DFT results

At the BEEF-vdW level, Ru4IrCo (No. 156) shows a cell volume per atom of 14 Å³/atom.